Simulation summary

| crystal | system | theory | remark | result |
|---|---|---|---|---|
| a bilayer of WSSe (S-W-Se from the bottom) in AbA CbC stacking | sites lettered from the bottom, anions in capitals | LDA | not checked against measurements | calculated electronic band gap 1.1 eV |
| amorphous form of InGaZnO<sub>4</sub> | O atom (bonded to 2 In, 1 Ga and 1 Zn; 3.49 Å from the defect) at interstitial H (charge -1; as a hydroxyl; nearest metals Ga at 2.3 Å, Ga at 2.4 Å, Zn at 2.4 Å, In at 2.6 Å and Zn at 2.7 Å) | r2SCAN | not checked against measurements; a learned potential made the glass; it may ionize in a larger cell; metals trap two of the electrons, and in HSE06 such forms are almost never as stable as charge +1; includes a lasting rearrangement of the glass; without the cell's charged background, about 0.2 eV higher per unit of positive charge; with the core hole its sign may differ | initial-state O 1s core-level binding energy shift relative to the O average in the defect-free film -0.33 eV; O 1s binding energy shift in the initial-state approximation, relative to the same atom without the defect 0.00 eV |
| F on Se's site in free-standing monolayer PdSe2 (pentagonal) | - | r²SCAN+rVV10 | not checked against measurements | neutral-state formation energy with gaseous F<sub>2</sub> and solid selenium as the reference phases -0.88 eV |
| amorphous SiO2 with 4.1 OH per nm² | band of the symmetric Si-Cl stretch of Cl bonded to Si (mixed with the motion of the slab's own bonds; skeletal bend at Si bonded to three Cl and O; one mode per cell) at the reacting site after the step O-H* + SiCl4 → O-SiCl3* + HCl, 1.5 nm² cell | r²SCAN+rVV10 | one small patch, and a learned potential made the glass; the product may have lower forms; less sure, as it couples to atoms that were held | relative contribution of the named vibration to the band 60 % |
| dimerized Si(100)-(2×1) with one terminal Si-F bond per dimer atom | etch step (*Si)2(*SiF)SiF + HF(g) → (*Si)(*SiF)SiF2 + *SiH (HF breaking the Si-Si back bond; doped with As; As in place of a subsurface Si, two bonds from the site), 1.18 nm² surface cell | r²SCAN+rVV10 | this method missed its lab check on barriers; a state is metallic, and so sensitive to the k-mesh; for very heavy doping, and the dopant's effect is uncertain by about 0.1 eV | activation barrier relative to the adsorbed reactants 1.62 eV; E(TS) − E(separated reactants) 1.17 eV; backward activation energy E<sub>a</sub>,b 1.93 eV |
| H2S adsorbed on bare diamond(100), with symmetric dimers (2×1) | coverage 0.99 per nm², intact | r²SCAN+rVV10 | a lower magnetic state wasn't used; at best metastable, as a reacted form is lower in r2SCAN+rVV10 | min. nonbonded d(S···C), S in adsorbate, C in surface 3.17 Å; largest S-H bond length change, adsorbed minus free molecule 0.003 Å |
| thermal ALD of Al3Ta on Al-terminated Al3Ta(110) from Ta((CH3)3CN)(N(CH3)2)3, then Al(CH3CH(CH2)CH3)3 | doses: 10 Pa for 2 s then 100 Pa for 10 s, with 5 s purges | a mean-field microkinetic model on r²SCAN+rVV10//rev-vdW-DF2 (worse than guessing on published processes) | this model missed its lab check; growth from the precursor alone may be false; the model has no sink for the precursor's carbon, so any that stays limits growth; saturation is unsure, as dense layers rebuild the surface; the cycles deposit an excess of the co-reactant's metal, off the film's composition; the co-reactant alone keeps depositing its own metal | net areal density of Al atoms added per cycle at 400 °C 3.6e+06 atoms/nm²; net areal density of Ta atoms added per cycle at 400 °C 2.0 atoms/nm² |
| amorphous In-Ga-Zn-O (In:Ga:Zn = 4:1:1) | Zn atom (bonded to 5 O; to 6 O without the defect; 3.80 Å from the defect) at an O vacancy (charge 0; the missing O was bonded to 4 In; nearest metals In at 1.7 Å, In at 1.9 Å, In at 2.4 Å, In at 2.7 Å and In at 3.5 Å) | LAK on r²SCAN geometries | such values missed their lab check; a learned potential made the glass | ⁶⁷Zn quadrupolar coupling constant C_Q 14.4 MHz |
| the gas-phase reaction cyclo[C(C(CH3)2)CHCHC(CH2)CHCH] → cyclo[C(C(CH2)(CH3))CHCHC(CH2)CHCH] + H | - | r²SCAN-D4//PBE0-D3(BJ) | - | Δ<sub>r</sub>H(298 K) 265.6 kJ mol⁻¹ |
| monoclinic HfO<sub>2</sub> (P21/c) | coherent with the (111) plane of the polar phase at -1% biaxial strain, in its own most stable orientation | r²SCAN+rVV10 | the monoclinic phase is strongly distorted | volume per cation site 34.54 Å3; mean of the two in-plane normal stresses (positive in tension) -0.3 GPa |
| gaseous GaO2 | name: gallium dioxide | binary-encounter-Bethe (BEB) theory on Hartree-Fock orbitals with an ωB97M-V threshold | not checked against measurements | maximum total electron-impact ionization cross section 5.49 Å²; position of the maximum in the electron ionisation cross-section 96 eV |
| Ru(PhEt)(chd) adsorbed on Ru(0001) precovered with 0.6 PhEt per nm² | 1.59 nm² cell, PhEt: ethylbenzene, chd: 1,3-cyclohexadiene | r²SCAN+rVV10//rev-vdW-DF2 | the same calculation in rev-vdW-DF2 missed its lab check on clean surfaces | adsorption energy ΔE<sub>ads</sub> (exothermic negative) -2.07 eV; change in adsorption energy relative to the clean surface (positive = weaker binding) 0.32 eV |